{"compound": "R8 Ge(11-20) surface", "system": "17.5 Å film, hydrogen-capped", "method": "GGA-PBE", "remark": "doubtful", "density of states within about 0.2 eV of the Fermi level [states/eV per atom]": 0.042}